{"formula": "a free-standing (011) film of 8 cation layers cut from polar orthorhombic (Pca21) ZrO2", "case": "polar axis c, in-plane lattice relaxed, with areas as cut, with 1 × (OH⁻ added on the positive face and H⁺ added on the negative face) per 38 Å² cell", "xc": "r2SCAN+rVV10", "remark": "not checked against measurements", "mean bond length in cation plane 7 from the P+ surface [Å]": 2.150, "mean bond length in cation plane 8 from the P+ surface [Å]": 2.090}
{"formula": "freestanding (011)-oriented HfO₂ thin film 8 cation layers thick, cut from the ferroelectric orthorhombic Pca2_1 phase", "case": "polarization axis c, -1.5% applied biaxial strain, 1 OH⁻ bound to the positively poled surface and as many H⁺ to the negatively poled one per 36 Å² cell", "xc": "r2SCAN+rVV10", "remark": "not checked against measurements", "mean bond length in cation plane 7 from the P+ surface [Å]": 2.127, "mean bond length in cation plane 8 from the P+ surface [Å]": 2.074}
{"formula": "freestanding (101)-oriented Hf₀.₅Zr₀.₅O₂ thin film 8 cation layers thick, cut from the ferroelectric orthorhombic Pca2_1 phase", "case": "P ∥ c, alt. Hf/Zr planes, O swapped for NH on both sides, 1 per side per 37 Å²", "xc": "r2SCAN+rVV10", "remark": "not checked against measurements", "mean bond length in cation plane 7 from the P+ surface [Å]": 2.138, "mean bond length in cation plane 8 from the P+ surface [Å]": 2.079}